[r2SCAN+rVV10] rhombohedral K₂AgEuCl₆ (space group R3̄m): electrons per atom (filled shells, K 3p) = 6.0, band centre from the Fermi level (filled shells, K 3p) = -13.20 eV, electrons per atom (filled shells, Ag 4d) = 9.8, band centre from the Fermi level (filled shells, Ag 4d) = -2.27 eV, electrons per atom (filled shells, Eu 5d) = 1.7, electrons per atom (filled shells, Eu 4f) = 6.4
[DFT-r2SCAN] orthorhombic V₆Mo₅Co (space group Immm): electrons per atom (filled shells, V 3d) = 3.9, band centre from the Fermi level (filled shells, V 3d) = -1.84 eV, electrons per atom (filled shells, Mo 4d) = 5.4, band centre from the Fermi level (filled shells, Mo 4d) = -2.33 eV, electrons per atom (filled shells, Co 3d) = 7.7, band centre from the Fermi level (filled shells, Co 3d) = -2.33 eV
[DFT-r2SCAN] hexagonal PdCu₆Ga (space group P6̄m2): electrons per atom (filled shells, Pd 4d) = 9.5, band centre from the Fermi level (filled shells, Pd 4d) = -3.12 eV, electrons per atom (filled shells, Cu 3d) = 9.8, band centre from the Fermi level (filled shells, Cu 3d) = -3.02 eV, electrons per atom (filled shells, Ga 4s) = 1.4, band centre from the Fermi level (filled shells, Ga 4s) = -6.99 eV
[DFT-r2SCAN] tetragonal Sc₅Pt₄In (space group P4/mmm): electrons per atom (filled shells, Sc 3d) = 1.8, band centre from the Fermi level (filled shells, Sc 3d) = -2.85 eV, electrons per atom (filled shells, Pt 5d) = 9.0, band centre from the Fermi level (filled shells, Pt 5d) = -3.84 eV, electrons per atom (filled shells, In 5s) = 1.2, band centre from the Fermi level (filled shells, In 5s) = -5.94 eV
[DFT-r2SCAN] ScZrRu (space group Ima2): electrons per atom (filled shells, Sc 3d) = 1.7, band centre from the Fermi level (filled shells, Sc 3d) = -1.75 eV, electrons per atom (filled shells, Zr 4d) = 3.0, band centre from the Fermi level (filled shells, Zr 4d) = -1.95 eV, electrons per atom (filled shells, Ru 4d) = 7.5, band centre from the Fermi level (filled shells, Ru 4d) = -2.41 eV
[DFT-r2SCAN] tetragonal Y₂SnGe₂ (space group P4/mbm): electrons per atom (filled shells, Ge 4s) = 1.4, band centre from the Fermi level (filled shells, Ge 4s) = -8.96 eV, electrons per atom (filled shells, Ge 4p) = 2.9, band centre from the Fermi level (filled shells, Ge 4p) = -3.23 eV
[DFT-r2SCAN] orthorhombic BaMg₁₀Au₂ (space group Fmmm): electrons per atom (filled shells, Ba 5p) = 6.0, band centre from the Fermi level (filled shells, Ba 5p) = -13.66 eV, electrons per atom (filled shells, Au 5d) = 9.8, band centre from the Fermi level (filled shells, Au 5d) = -4.98 eV
[DFT-r2SCAN] monoclinic Gd₂CoGe₂ (space group C2/m): electrons per atom (filled shells, Gd 5d) = 2.2, band centre from the Fermi level (filled shells, Gd 5d) = -2.24 eV, electrons per atom (filled shells, Gd 4f) = 7.0, band centre from the Fermi level (filled shells, Gd 4f) = -5.14 eV, electrons per atom (filled shells, Co 3d) = 7.8, band centre from the Fermi level (filled shells, Co 3d) = -2.17 eV
[DFT-r2SCAN] tetragonal Ba₂Au₃InGa₄ (space group P4̄m2): electrons per atom (filled shells, In 5p) = 2.2, band centre from the Fermi level (filled shells, In 5p) = -3.36 eV, electrons per atom (filled shells, Ga 4s) = 1.4, band centre from the Fermi level (filled shells, Ga 4s) = -6.04 eV, electrons per atom (filled shells, Ga 4p) = 2.4, band centre from the Fermi level (filled shells, Ga 4p) = -2.74 eV
[DFT-r2SCAN] monoclinic Sc₃HfZr₂N₆ (space group C2/m): electrons per atom (filled shells, Sc 3d) = 1.5, band centre from the Fermi level (filled shells, Sc 3d) = -4.05 eV, electrons per atom (filled shells, Hf 5d) = 2.2, band centre from the Fermi level (filled shells, Hf 5d) = -4.78 eV, electrons per atom (filled shells, Zr 4d) = 2.3, band centre from the Fermi level (filled shells, Zr 4d) = -4.43 eV
[DFT-r2SCAN] HfCoNi2 (space group P4/mmm): electrons per atom (filled shells, Hf 5d) = 3.3, band centre from the Fermi level (filled shells, Hf 5d) = -3.22 eV, electrons per atom (filled shells, Co 3d) = 7.9, band centre from the Fermi level (filled shells, Co 3d) = -1.88 eV, electrons per atom (filled shells, Ni 3d) = 8.8, band centre from the Fermi level (filled shells, Ni 3d) = -2.27 eV
[DFT-r2SCAN] tetragonal RhIrPt₂ (space group I4̄m2): electrons per atom (filled shells, Rh 4d) = 8.2, band centre from the Fermi level (filled shells, Rh 4d) = -3.05 eV, electrons per atom (filled shells, Ir 5d) = 7.8, band centre from the Fermi level (filled shells, Ir 5d) = -3.46 eV, electrons per atom (filled shells, Pt 5d) = 8.8, band centre from the Fermi level (filled shells, Pt 5d) = -3.97 eV
[r2SCAN+rVV10] triclinic C₇H₁₁O₁₅S₂Sc₃ (space group P1̄): electrons per atom (filled shells, O 2p) = 4.9, band centre from the valence band top (filled shells, O 2p) = -2.61 eV, electrons per atom (filled shells, S 3p) = 1.5, band centre from the valence band top (filled shells, S 3p) = -6.60 eV
[r2SCAN+rVV10] triclinic C₂₁H₁₃BF₂N₂S (space group P1̄): electrons per atom (filled shells, C 2p) = 2.8, band centre from the valence band top (filled shells, C 2p) = -5.05 eV, electrons per atom (filled shells, H 1s) = 0.7, band centre from the valence band top (filled shells, H 1s) = -6.30 eV, electrons per atom (filled shells, B 2p) = 1.1, band centre from the valence band top (filled shells, B 2p) = -7.29 eV
[r2SCAN+rVV10] orthorhombic Ba₂LaMnSe₅ (space group Cmc2₁): electrons per atom (filled shells, Ba 5p) = 6.0, band centre from the valence band top (filled shells, Ba 5p) = -12.28 eV, electrons per atom (filled shells, La 5d) = 1.8, electrons per atom (filled shells, La 4f) = 0.2, band centre from the valence band top (filled shells, La 4f) = -1.08 eV, electrons per atom (filled shells, Mn 3d) = 5.4
[r2SCAN+rVV10] monoclinic HfOSCl₆ (space group P2₁/c): electrons per atom (filled shells, Hf 5d) = 2.0, band centre from the valence band top (filled shells, Hf 5d) = -2.22 eV, electrons per atom (filled shells, O 2p) = 4.7, band centre from the valence band top (filled shells, O 2p) = -4.29 eV, electrons per atom (filled shells, S 3p) = 2.4, band centre from the valence band top (filled shells, S 3p) = -5.51 eV
[DFT-r2SCAN] RbAg2F7 (space group C2/c): electrons per atom (filled shells, Rb 4p) = 6.0, band centre from the valence band top (filled shells, Rb 4p) = -6.94 eV, electrons per atom (filled shells, Ag 4d) = 8.9, band centre from the valence band top (filled shells, Ag 4d) = -3.19 eV, electrons per atom (filled shells, F 2p) = 5.6, band centre from the valence band top (filled shells, F 2p) = -2.30 eV
[r2SCAN+rVV10] orthorhombic La₃ScSb₂ (space group Immm): electrons per atom (filled shells, Sb 5s) = 1.5, band centre from the Fermi level (filled shells, Sb 5s) = -9.48 eV, electrons per atom (filled shells, Sb 5p) = 3.7, band centre from the Fermi level (filled shells, Sb 5p) = -2.78 eV
[r2SCAN+rVV10] monoclinic C₆H₁₁Cl₁₃N₂Zn₆ (space group C2): electrons per atom (filled shells, C 2p) = 2.9, band centre from the valence band top (filled shells, C 2p) = -4.55 eV, electrons per atom (filled shells, Cl 3p) = 5.6, band centre from the valence band top (filled shells, Cl 3p) = -2.05 eV
[DFT-r2SCAN] monoclinic SrAu₉Zn₃ (space group C2/m): electrons per atom (filled shells, Au 5d) = 9.8, band centre from the Fermi level (filled shells, Au 5d) = -4.58 eV, electrons per atom (filled shells, Zn 3d) = 10, band centre from the Fermi level (filled shells, Zn 3d) = -7.79 eV
[r2SCAN+U] monoclinic Ni₂V₄O₉ (space group Cc): electrons per atom (filled shells, Ni 3d) = 8.2, band centre from the valence band top (filled shells, Ni 3d) = -3.87 eV, electrons per atom (filled shells, V 3d) = 3.0, band centre from the valence band top (filled shells, V 3d) = -3.26 eV, electrons per atom (filled shells, O 2p) = 5.0, band centre from the valence band top (filled shells, O 2p) = -4.60 eV
[DFT-r2SCAN] orthorhombic La₆Mg₅Bi (space group Cmmm): electrons per atom (filled shells, La 5d) = 2.6, band centre from the Fermi level (filled shells, La 5d) = -1.20 eV, electrons per atom (filled shells, La 4f) = 0.1, band centre from the Fermi level (filled shells, La 4f) = -0.77 eV, electrons per atom (filled shells, Bi 6s) = 1.6, band centre from the Fermi level (filled shells, Bi 6s) = -10.92 eV
[DFT-r2SCAN] triclinic Cu₇Au₄Ge (space group P1̄): electrons per atom (filled shells, Ge 4p) = 3.3, band centre from the Fermi level (filled shells, Ge 4p) = -4.15 eV
[DFT-r2SCAN] monoclinic Li₂Cu₂ZrS₄ (space group C2/m): electrons per atom (filled shells, Cu 3d) = 9.7, band centre from the valence band top (filled shells, Cu 3d) = -2.38 eV, electrons per atom (filled shells, Zr 4d) = 2.7, electrons per atom (filled shells, S 3p) = 4.9, band centre from the valence band top (filled shells, S 3p) = -3.69 eV